Simulation summary

## GaAs (gallium(III) arsenide), Ga-site Er, using elemental reference phases for the atomic chemical potentials
rev-vdW-DF2 with HSE06 band edges results
remark: the guest's 4f shell is frozen; not checked against measurements
formation energy with Fermi level in mid gap: -0.01 eV
most stable charge with Fermi level in mid gap: 0.00 e

## anatase (titania), interstitial Mn, using elemental reference phases for the atomic chemical potentials
r2SCAN with HSE06 band edges results
remark: a lower state may be missing; not checked against measurements
formation energy with Fermi level in mid gap: -4.10 eV
most stable charge with Fermi level in mid gap: 3 e

## h-boron nitride, B-site Si, using elemental reference phases for the atomic chemical potentials
rev-vdW-DF2 with HSE06 band edges results
remark: not converged with the cell's size; not checked against measurements
formation energy with Fermi level in mid gap: 3.08 eV
most stable charge with Fermi level in mid gap: 1 e

## ordered inverse spinel dizinc stannate in P4122, Zn-site Gd, 4c site, 4 oxygen neighbours, average distance 1.99 Å, chemical potentials fixed at the pure-element values
rev-vdW-DF2 with HSE06 band edges results
remark: the guest's 4f shell is frozen; not checked against measurements
formation energy with Fermi level in mid gap: -4.84 eV
most stable charge with Fermi level in mid gap: 1 e